Calculated properties

[r2SCAN ΔSCF on r2SCAN+rVV10 geometries] hydroxylated alpha-phase Al2O3 (0001) with 15.3 × 10¹⁴ bridging OH groups per cm², Al atom (in a molecule with no bond to the surface; bonded to 3 C) of intact adsorbed Al2Me6, coverage 0.73 per nm² (remark: not checked against measurements; partly dissociated, with a bond stretched by over 18%): core-level Al 2p3/2 binding-energy shift (relative to Al bonded to 4 C in gaseous Al2Me6) = -2.13 eV, initial-state part of the Al 2p3/2 shift (relative to Al bonded to 4 C in gaseous Al2Me6) = -1.41 eV, final-state (screening) part of the Al 2p3/2 shift (relative to Al bonded to 4 C in gaseous Al2Me6) = -0.72 eV
[r2SCAN ΔSCF on r2SCAN+rVV10 geometries] clean AlN(10-10) surface, surface Al atom (bonded to 3 N, and to C of the adsorbate; level with the adsorbate-free surface's top heavy atom; one of 2 alike) beside adsorbed HfCp(NMe2)3 (with a ligand detached from its metal), coverage 0.59 per nm² (remark: its lab check passed, but had no case like this; partly dissociated, with a bond stretched by over 18%; at best metastable, as a reacted form is lower): binding energy offset of the aluminum 2p3/2 photoemission peak from the substrate's own peak = 0.14 eV, initial-state contribution to the Al 2p3/2 core-level shift relative to the substrate peak = 0.23 eV, final-state (screening) contribution to the Al 2p3/2 binding energy shift from the substrate line = -0.09 eV